{"formula": "c-BN", "case": "Be_B–Be_B center, charge -1, spin 1/2, about C2v symmetry, nucleus: N with 4 B at 1.55 to 1.57 Å, 2.47 Å from the atom with the most spin, mean of 4 alike", "xc": "r2SCAN on HSE06 geometries", "remark": "in a test radical the isotropic part was over 25% off the all-electron value", "¹⁴N isotropic hyperfine coupling constant [MHz]": 2.53, "¹⁴N anisotropic hyperfine constant b (A∥ = a + 2b) [MHz]": 1.84}
{"formula": "monoclinic ZrO2", "case": "Ta_Zr–Ca_Zr center, charge -2, spin 1/2, about C1 symmetry, nucleus: O with 1 Zr at 1.98 Å, 1 Ta at 2.00 Å and 1 Ca at 2.35 Å, 2.0 Å from the atom with the most spin", "xc": "HSE", "principal component of A(¹⁷O) with the smallest absolute value [MHz]": 1.76, "intermediate-magnitude principal value of the ¹⁷O hyperfine tensor [MHz]": 7.98, "¹⁷O A-tensor eigenvalue of largest magnitude [MHz]": 9.31, "core contribution to the ¹⁷O Fermi contact term [MHz]": -0.53}
{"formula": "fifth transition state in the aqueous cleavage of the Si-O bond of SiF3-OGa(OH)2(H2O) (a cluster model of a silicate of Ga) by HF2⁻", "case": "3 further explicit waters, etchant at 1 mol/L, associative path; at this point: Si-O breaks", "xc": "ωB97M-V/SMD//B3LYP-D4", "Wiberg bond order between the central Si and the leaving O": 0.04, "net atomic charge of the silicon centre from intrinsic atomic orbitals [e]": 2.08, "charge of the departing O atom in the intrinsic atomic orbital basis [e]": -0.71}
{"formula": "amorphous SiO2 (OH/Si = 1/6, modeled as Si36O75H6)", "case": "reaction Si-OH + CH3OH → Si-OCH3 + H2O of one molecule with one Si-OH bond, at one 1.61 Å bond selected for a low transition-state energy, attacked Si coordinated by 4 O, leaving O by 1 H and 1 Si, Si–O–H angle 121°", "xc": "r2SCAN+rVV10", "remark": "this method missed its lab check on reaction energies; the glass is a bond-switching model; includes a lasting rearrangement of the glass", "G(products) − G(reactants) at 25 °C with the by-product in the gas phase and each gas at 1 bar [eV]": 0.35, "G(products) − G(reactants) at 400 °C with the by-product in the gas phase and each gas at 1 bar [eV]": 0.41, "G(products) − G(reactants) at 900 °C with the by-product in the gas phase and each gas at 1 bar [eV]": 0.47}
{"formula": "α-cristobalite SiO2(101) surface with 4.9 single silanol groups per nm²", "case": "band of the O-H stretch of weakly hydrogen-bonded OH bonded to Si (the lower in wavenumber of 2 such; one mode per cell) at the reacting site after the step O-SiMe3* + MoO2Cl2 → O-MoO2Cl* + SiMe3Cl (earlier: SiMe3(NMe2) binds at O-H and loses NMe2 as HNMe2), simulation cell of 1.6 nm²", "xc": "GGA-PBEsol", "remark": "not checked against measurements; the product may have lower forms", "IIR per cell (E ⊥ surface) [km/mol]": 2.5}
{"formula": "cubic CoSi (cobalt silicide)", "sg": "P213, cubic", "case": "point defect I_i, I replaces Si, displaced Si sits on a Co site, displaced Co goes off-lattice (lowest-energy site), 6 Co/7 Si neighbours, vs. gas-phase I2", "xc": "r2SCAN+rVV10 on rescaled r2SCAN geometries", "remark": "not checked against measurements; the small cell strains the interstitial, raising its energy", "solution energy E_sol excluding zero-point energy [eV]": 12.14, "energy of dissolution (r2SCAN ZPVE included) [eV]": 12.17}
{"formula": "HCO(a) → CO(a) + H(a) on the Rh(100) facet", "xc": "RPBE//rev-vdW-DF2", "Ea from the adsorbed reactant [eV]": 0.50}
{"formula": "β-Si3N4", "case": "Hf_Si–C_Si center, charge -3, spin 1/2, about C1 symmetry, nucleus: N with 3 Si at 1.69 to 1.81 Å, 2.67 Å from the atom with the most spin", "xc": "HSE", "¹⁴N isotropic hyperfine coupling constant [MHz]": 13.6, "¹⁴N anisotropic hyperfine constant b (A∥ = a + 2b) [MHz]": 1.37, "quadrupolar coupling constant CQ for nitrogen-14 [MHz]": -2.20, "asymmetry parameter of the electric-field-gradient (EFG) tensor": 0.01, "net spin within the atom's Voronoi cell [electrons]": 0.030, "s-projected spin magnetization within the atom's PAW sphere [electrons]": 0.004}
{"formula": "amorphous oxide with a metal composition of In:Ga:Zn = 2:1:2", "case": "12 O atoms (those within 4 Å of the defect) at an O vacancy (charge +2; the missing O was bonded to 1 In, 1 Ga and 2 Zn; nearest metals Ga at 2.1 Å, Zn at 2.4 Å, In at 2.6 Å, Zn at 2.8 Å and In at 3.1 Å)", "xc": "r²SCAN", "remark": "not checked against measurements; a learned potential made the glass; includes a lasting rearrangement of the glass; without the cell's charged background, about 0.2 eV higher per unit of positive charge", "average initial-state O 1s BE shift vs. the same atoms in the defect-free cell [eV]": 0.15}
{"formula": "amorphous oxide with a metal composition of In:Ga:Zn = 2:1:1", "case": "Ga atom (bonded to 4 O; 3.58 Å from the defect) at an O vacancy holding one H (charge -1; as H on metal; the missing O was bonded to 1 In, 1 Ga and 1 Zn; nearest metals Ga at 1.5 Å, In at 1.9 Å, Zn at 2.4 Å, Ga at 3.4 Å and Ga at 3.6 Å)", "xc": "HSE06 on r2SCAN geometries", "remark": "such values missed their lab check; a learned potential made the glass; it may ionize in a larger cell; metals trap two of the electrons, and in HSE06 such forms are almost never as stable as charge +1; the sign means little, as η is near 1", "⁷¹Ga quadrupolar coupling constant C_Q [MHz]": -9.2}
{"formula": "gaseous IrMe(CO)2", "case": "name: dicarbonyl(methyl)iridium", "xc": "G0W0@ωB97X-D3(BJ)//ωB97X-D3(BJ)", "remark": "not checked against measurements", "binding energy of occupied level 13, counted from the highest, with levels of like energy grouped [eV]": 34.9}
{"formula": "reaction Ir(acac)(CO)2* + O* → Ir(acac)(CO)* + CO2* on Ir(100)", "case": "acac: acetylacetonate", "xc": "optB88-vdW//rev-vdW-DF2", "remark": "this method puts whole depositions too far uphill", "energy change of the surface reaction, each species adsorbed on its own [eV]": 0.27}
{"formula": "amorphous oxide with a metal composition of In:Ga:Zn = 1:2:1", "case": "Ga atom (bonded to 4 O; 3.75 Å from the defect) at interstitial H (charge +1; as a hydroxyl; nearest metals In at 2.6 Å, Zn at 2.7 Å, In at 2.8 Å, Zn at 2.9 Å and In at 3.0 Å)", "xc": "r²SCAN", "remark": "not checked against measurements; a learned potential made the glass; without the cell's charged background, about 0.2 eV higher per unit of positive charge; with the core hole its sign may differ", "initial-state gallium 1s core-electron binding energy minus its mean value in the film without defects [eV]": -0.10, "Ga 1s binding energy shift in the initial-state approximation, relative to the same atom without the defect [eV]": 0.00}
{"formula": "first intermediate in the aqueous cleavage of the Si-N bond of Si(SiH3)2(NH2)-NHSiH3 (a cluster model of silicon-rich nitride) by HF", "case": "3 further explicit waters, etchant at 1 mol/L, associative path; at this point: adduct", "xc": "B3LYP-D4/C-PCM", "Si-N bond distance (bond to the leaving group) [Å]": 1.758, "Si-F bond length (entering group) [Å]": 1.766, "∠(new bond, bond to LG) [°]": 90}
{"formula": "P21/c-phase Hf0.5Zr0.5O2 with 6.25% of the cation sites taken by Al and 3.12% of the anion sites taken by Cl", "case": "fully relaxed Hf15Zr15Al2O62Cl2 supercell, one special quasi-random structure", "xc": "HSE", "remark": "not checked against measurements", "computed band gap Eg (counting any defect levels) [eV]": 5.44}
{"formula": "short-circuited NiAl(110)/wurtzite ZnO(0001)/NiAl(110) capacitor", "case": "8 cation layers, CsCl-type NiAl pseudomorphic to the film, single ferroelectric domain, abrupt junctions", "xc": "LDA on r2SCAN+rVV10 geometries", "remark": "the same calculation in HSE06 missed its lab check; carriers spilled into the film in r2SCAN+rVV10, so barriers and fields reflect a pinned band edge, not the interface", "electron barrier height for polarization directed away from the interface [eV]": -1.05, "electron Schottky barrier height with polarization pointing toward the interface [eV]": -0.17, "hole barrier Φh at the interface with negative bound polarization charge [eV]": 1.81, "hole Schottky barrier height with polarization pointing toward the interface [eV]": 0.92}